Calculated properties

At the r2SCAN+rVV10 level, a shorted capacitor of wurtzite Al0.67Sc0.33N (0001) between Ti-ended TiN(111) electrodes (8 cation planes thick, ordered alloy with zigzag chains of the rarer cation, rock-salt TiN strained to fit the film, abrupt single-domain model, with Ru in place of the metal of the electrode's first plane at its top interface, polarized toward the top interface) (remark: not checked against measurements) shows an average out-of-plane polar off-centering of cations relative to anions in the bulk of 0.50 angstrom.